formula; space group; case; method; remark; ionization potential [eV]
potassium copper telluride KCuTe; P6₃/mmc, #194; (11-20) slab, 6.6 Å film; HSE12s; -; 4.92
NbS2H; -; Se substituting for S in a sheet, 1 in 18; HSE06; doubtful; 7.20
sodium oxide NaO; Immm, #71; (010) slab, 4.8 Å film; HSE06; -; 4.51
Sr2GeNAs; P21/m; (010) surface, 3.9 Å film; HSE06; -; 3.94
GaTeSiAs; P3m1, #156; atomically thin sheet, 1 layer; r2SCAN+D4; doubtful; 5.63
calcium yttrium copper telluride CaYCuTe₃; P2₁/m, #11; (010) slab, 6.3 Å film; HSE12s; -; 4.60
potassium lithium oxide KLiO; Cmce, #64; (010) slab, 9.5 Å film; GAM; -; 3.91
zirconium oxide ZrO₂; -; film, in (110) orientation,, about 7 Å thick, with Sn for the outermost Zr; WC; -; 6.87